Crystal  Theory  Remark  Adsorption energy from the free atom (negative if bound) [eV]
single Co adatom on Cu(111) with 0.25 ML Ru substituted into the top layer  GGA-PBEsol  the same calculation in r2SCAN+rVV10 missed its lab check on metal adatoms; the added element's arrangement is assumed  -4.082
single Au adatom on monolayer h-BN under 3% of biaxial tension  rev-vdW-DF2  the same calculation in r2SCAN+rVV10 missed its lab check on metal adatoms  -0.429
single Zn atom adsorbed on Al(110)  RPBE  the same calculation in r2SCAN+rVV10 missed its lab check on metal adatoms  -0.878
isolated V adatom on Ni(100)  RPBE  the same calculation in r2SCAN+rVV10 missed its lab check on metal adatoms; functionals disagree on its spin  -4.089
lone Pd adatom on an octahedrally coordinated (1T) HfS2 monolayer  GGA-PBEsol  the same calculation in r2SCAN+rVV10 missed its lab check on metal adatoms  -4.042